Simulation summary

orthorhombic K₂NaAlAs₂ (Ibam, #72) was studied in DD-RSH-CAM with spin-orbit coupling, where its calculated Eg equals 2.38 eV.

Sc3SnC (Pm-3m) was studied in PBEsol, where its smallest principal value of the phonon-limited resistivity tensor at 300 K equals 23.15 μΩ·cm, its ρ_max/ρ_min over crystal directions equals 1.00 and its resistivity of a square wire of width 8 nm at 300 K equals 54.7 μΩ·cm.

tetragonal KZnVO₄ (I4̄, #82) was studied in r2SCAN, where its formation energy equals -2.27 eV/atom.

trigonal SrMg₂Sb₂ (P3̄m1, #164) was studied in r2SCAN, where its electronic part of the relative permittivity (εel) equals 8.48.

Sc2S3 (Fddd) was studied in HSE06, where its net magnetization equals 0.00 Bohr magnetons per atom.

Within r2SCAN+rVV10, monoclinic RbSc₅Te₈ (C2/m, #12) is found to have an electron DOS mass of 1.85 mₑ, a m*e along the lightest axis of 0.50 mₑ, a m*e along the heaviest axis of 1.65 mₑ, an energy separation to the next conduction band at the CBM of 0.53 eV, a m*_DOS,h of 0.42 mₑ and a mh* along the lightest direction of 0.18 mₑ.

Within HSE06+D3, monoclinic BiInSe₃ (P2₁/m, #11) is found to have a formation energy of -0.52 eV/atom.

Within r2SCAN+rVV10, trigonal NaAgSc₂O₄ (P3̄m1, #164) is found to have a net magnetization of 0.00 Bohr magnetons per atom.

Within r2SCAN+rVV10, LiWO3(OH)·H2O (P21) is found to have a volume per atom of 9.4 Å3/atom.

monoclinic GeSb₂O₅ (C2/c, #15) was studied in PBEsol, where its D_calc equals 4.62 g/cm^3.

cubic LiGeSb (F4̄3m, #216) was studied in r2SCAN, for the best-conducting or the mean polarisation, where its lowest plasmon energy (best-conducting or mean polarization) equals 5.05 eV.

Within PBEsol, cubic MgCdGa (F4̄3m, #216) is found to have a formation energy of -0.06 eV/atom.

monoclinic Li₂SeO₄·H₂O (P2₁, #4) was studied in r2SCAN, where its calculated direct gap Eg^dir equals 5.10 eV.

Within r2SCAN, K2NaCuF6 (Fm-3m) is found to have a volume per atom of 13.7 Å3/atom.

monoclinic LaYIO₆Cl (P2/c, #13) was studied in r2SCAN, where its net magnetization equals 0.00 Bohr magnetons per atom.

Within r2SCAN, tetragonal LuOCl (P4/nmm, #129) (remark: without LO-TO splitting) is found to have a maximum zone-center phonon frequency (no LO-TO splitting) of 590 cm-1.

orthorhombic K₂TiP₂ (Ibam, #72) was studied in r2SCAN+rVV10, where its net magnetization equals 0.00 Bohr magnetons per atom.

Within HSE06, Na2TlAlS4 (I-4) is found to have a calculated direct gap Eg^dir of 3.08 eV and a D_calc of 3.33 g/cm^3.

B3 BeTe was studied in r2SCAN+rVV10, where its lowest optical phonon frequency at Γ equals 462 cm-1 and its max. Gamma-point phonon frequency (incl. LO/TO splitting) equals 502 cm-1.

orthorhombic Li₉B₃Sb₂ (Immm, #71) was studied in PBEsol, where its D_calc equals 2.63 g/cm^3 and its N(EF) equals 0.09 per eV per atom.

Within r2SCAN, orthorhombic CaPdSb (Pnma, #62) (anion: Sb) is found to have a reaction energy for hydrolysis to SbH₃ of -0.65 eV per H₂O.

Within r2SCAN+D4, 1T-Lu₂CCl₂ (P3̄m1, #164) is found to have a D_calc of 7.05 g/cm^3 and a formation energy with respect to competing phases of -51 meV/atom.

tetragonal Ba₂PdWO₆ (I4/m, #87) was studied in r2SCAN, where its D_calc equals 7.65 g/cm^3, its formation energy with respect to competing phases equals 60 meV/atom and its cohesive energy per atom equals 5.74 eV/atom.

CsY4Se5 (P-6m2) was studied in r2SCAN+rVV10, where its formation energy equals -2.04 eV/atom.

Within r2SCAN+rVV10, CsScI3 (P63/mmc) is found to have a largest site-resolved magnetic moment of 0.43 Bohr magnetons, a Js of 0.00 T and an E(lowest non-FM order) − E(FM) of -19 meV per magnetic atom.

Within r2SCAN, cubic LiPdSn₂ (Fm3̄m, #225) is found to have a D_calc of 7.65 g/cm^3, a cohesive energy per atom of 3.36 eV/atom and a N(EF) of 0.435 per eV per atom.

Within PET-OMat, anharmonic (SCPH), on a structure that the potential relaxed and DFT didn't, TlAgHgTeSe (Pnma) (temperature: 600) is found to have a minimum static SCPH frequency in the supercell at 600 K with a machine-learning interatomic potential of 11 cm-1, a static frequency of the softest cell-doubling mode at 600 K (SCPH, machine-learned potential) of 11 cm-1, a static ω(Γ) of the lowest optical branch at T = 600 K (SCPH, MLIP) of 13 cm-1, a static frequency of the lowest-lying zone-centre optic mode, provided it is polar, at 600 K by SCPH with a machine-learning interatomic potential of 13 cm-1, a SCPH anharmonicity parameter σ at T = 600 K with quantum nuclear motion, using a machine-learning interatomic potential of 0.62 and a MLIP-based SCPH volume V at T = 600 K of 30.80 Å3/atom.

Within PBE, tetragonal KMg₂Hg₂ (I4/mmm, #139) is found to have a volume per atom of 29.2 Å3/atom.

Within r2SCAN, SrPdBi (P63/mmc) is found to have a largest site-resolved magnetic moment of 0.05 Bohr magnetons, a Js of 0.02 T and a modulus of the electron spin polarization P(EF) of 35 %.

Within optB86b-vdW, orthorhombic BiBr₂F (Immm, #71) is found to have a volume per atom of 29.8 Å3/atom.

BaPt2Bi2 (P4/nmm) was studied in r2SCAN+rVV10, where its net magnetization equals 0.00 Bohr magnetons per atom.

hexagonal CsTiOF₃ (P6̄2m, #189) was studied in r2SCAN+rVV10, where its D_calc equals 4.25 g/cm^3, its formation energy with respect to competing phases equals 76 meV/atom and its cohesive energy per atom equals 5.34 eV/atom.